Crystal	Space group	System	Theory	Result	experiment
CsFe₂P₂	No. 139	-	r2SCAN+rVV10	theoretical density 4.73 g/cm3; E_hull (compound itself excluded from the hull) -38 meV atom⁻¹; cohesive energy of the solid 4.04 eV/atom; density of states at the Fermi level 0.38 per eV per atom	-
BaVO₃	No. 194	-	r2SCAN	theoretical density 6.05 g/cm3; E_hull (compound itself excluded from the hull) 55 meV atom⁻¹; cohesive energy of the solid 6.02 eV/atom; density of states at the Fermi level 0.24 per eV per atom	-
ST12 Ge	-	-	r2SCAN	theoretical density 5.77 g/cm3; E_hull (compound itself excluded from the hull) 177 meV atom⁻¹; cohesive energy of the solid 3.70 eV/atom	density 5880 kg/m³ (γ, tP12, metastable, decompressed from high pressure); Ge (Fd-3m): cohesive energy 3.9 eV per atom (approximate value)
Mn2SeS	P-6m2	-	r2SCAN+rVV10	theoretical density 5.07 g/cm3; E_hull (compound itself excluded from the hull) 11 meV atom⁻¹; cohesive energy of the solid 4.18 eV/atom	-
Ca₇Fe₂O₁₀	No. 166	-	r2SCAN	theoretical density 3.64 g/cm3; E_hull (compound itself excluded from the hull) 36 meV atom⁻¹; cohesive energy of the solid 5.56 eV/atom	-
MnHg₄	No. 12	-	r2SCAN	theoretical density 12.54 g/cm3; E_hull (compound itself excluded from the hull) 82 meV atom⁻¹; cohesive energy of the solid 0.93 eV/atom; density of states at the Fermi level 0.40 per eV per atom	-
CaScPd₆Ge	No. 166	no spin	r2SCAN	theoretical density 8.43 g/cm3; cohesive energy of the solid 4.55 eV/atom; density of states at the Fermi level 0.253 per eV per atom	-
PdPt₂Cl₆	No. 12	-	r2SCAN+rVV10	theoretical density 5.79 g/cm3; cohesive energy of the solid 3.31 eV/atom	-
BiCl3	R-3	-	r2SCAN+D4	theoretical density 4.13 g/cm3; E_hull (compound itself excluded from the hull) 14 meV atom⁻¹	BiCl3 (phase not stated): density 4.75 g/cm³ (298 K)
OsSn₂	No. 225	-	PBE	theoretical density 10.70 g/cm3; E_hull (compound itself excluded from the hull) 236 meV atom⁻¹; cohesive energy of the solid 4.68 eV/atom; density of states at the Fermi level 0.92 per eV per atom	-
KH₂AsO₄	No. 9	-	r2SCAN+rVV10	theoretical density 2.95 g/cm3; E_hull (compound itself excluded from the hull) -27 meV atom⁻¹; cohesive energy of the solid 4.01 eV/atom	KH2AsO4 (I-42d): density 2.867 g/cm³ (single crystal, 293 K)
K3VF5	P63/mcm	-	r2SCAN+U	theoretical density 3.10 g/cm3; E_hull (compound itself excluded from the hull) 90 meV atom⁻¹	-
Mg₂BeP₂	No. 115	-	LAK	theoretical density 2.17 g/cm3	-
Ca₂PbO₄	No. 55	-	r2SCAN+rVV10	theoretical density 6.10 g/cm3; E_hull (compound itself excluded from the hull) -46 meV atom⁻¹; cohesive energy of the solid 5.11 eV/atom	-
Th(BH₄)₄	No. 97	-	r2SCAN+rVV10	theoretical density 3.19 g/cm3; E_hull (compound itself excluded from the hull) -76 meV atom⁻¹; cohesive energy of the solid 3.53 eV/atom	Th(BH4)4 (P41212): density 2.56 g/cm³
WSCl₂	No. 119	-	r2SCAN+U	theoretical density 3.71 g/cm3; E_hull (compound itself excluded from the hull) 261 meV atom⁻¹	-
LaPt₂Si₂	No. 129	no spin	r2SCAN	theoretical density 10.62 g/cm3; cohesive energy of the solid 6.11 eV/atom; density of states at the Fermi level 0.49 per eV per atom	-
ZrNi₄In	No. 216	-	r2SCAN	theoretical density 9.06 g/cm3; E_hull (compound itself excluded from the hull) -13 meV atom⁻¹; cohesive energy of the solid 4.83 eV/atom; density of states at the Fermi level 0.79 per eV per atom	-
CsTi2Te3	Cmcm	-	r2SCAN	theoretical density 4.46 g/cm3; cohesive energy of the solid 3.76 eV/atom	-
KCuO₂	No. 63	-	r2SCAN	theoretical density 3.24 g/cm3; E_hull (compound itself excluded from the hull) -82 meV atom⁻¹; cohesive energy of the solid 3.77 eV/atom	-
AgVF6	P42/mcm	-	r2SCAN+U	theoretical density 4.32 g/cm3; E_hull (compound itself excluded from the hull) 7 meV atom⁻¹	-
calcite-type InBO3	R-3c	-	r2SCAN	theoretical density 5.49 g/cm3; cohesive energy of the solid 5.71 eV/atom	-
NaTl₃Mo₂O₈	No. 164	-	r2SCAN	theoretical density 6.39 g/cm3; E_hull (compound itself excluded from the hull) -1 meV atom⁻¹; cohesive energy of the solid 4.77 eV/atom	-
Fe₂P₂O₇	No. 2	-	r2SCAN+U	theoretical density 3.85 g/cm3; E_hull (compound itself excluded from the hull) -16 meV atom⁻¹	-